Computed values

LiCuGe2Te3 [Cm] by HSE06 hybrid DFT => atomic volume 24.6 Å³ per atom
tetragonal Ba3PdSc2O7 [P4/mmm, No. 123] by r2SCAN meta-GGA => atomic volume 15.7 Å³ per atom
tetragonal Li2AuSn2 [I41/amd, No. 141] by r2SCAN meta-GGA => formation energy from the elements -0.47 eV per atom
orthorhombic Rb2CuNbTe4 [Fddd, No. 70] by DD-r2SCANH with spin-orbit coupling => calculated bandgap 1.53 eV